Computed values

| compound | system | functional | remark | estimated outward kinetic energy of the ejected GeO after a recoil of 5.088 eV [eV] | estimated outward kinetic energy of the ejected GeO after a recoil of 6.318 eV [eV] | estimated outward kinetic energy of the ejected GeO after a recoil of 10.53 eV [eV] |
|---|---|---|---|---|---|---|
| oxygen-modified germanium (100) (starting surface: clean, p(2×2) asymmetric dimers, amount added: 3.1 atoms/nm²) | recoil ejection of Ge from the surface, kick along the outward normal to the Ge atom, which has 1 Ge-Ge and 3 Ge-O bonds to the surface and is outermost, 1.28 nm² cell at 0 K | r2SCAN molecular dynamics | not checked against measurements | 0.95 | 2.13 | 5.93 |